Simulation summary

Calculations on B on Mg's site next to Sc on Mg's site in MgO (space group Fm-3m) (charge -1, spin 1/2, about Cs symmetry, nucleus: Mg with 6 O at 2.05 to 2.12 Å, 3.31 Å from the atom with the most spin) with r2SCAN on HSE06 geometries (remark: the isotropic part lacks core polarization) yield a ²⁵Mg isotropic hyperfine coupling constant of -3.95 MHz and an anisotropic ²⁵Mg hyperfine coupling constant b (A∥ = a + 2b) of -0.31 MHz.